Simulation summary

| Crystal | Space group | Functional | Calculated band gap Eg [eV] |
|---|---|---|---|
| Sr3Fe2VO9 | P-3m1 | HSE06 | 0.00 |
| TeSe2 | P2_1 | GW (G0W0@r2SCAN) | 1.40 |
| Cs3Sc3SnS8 | R-3m | HSE06 | 1.42 |
| CaLa4Te5 | I4/mmm | HSE06 | 0.00 |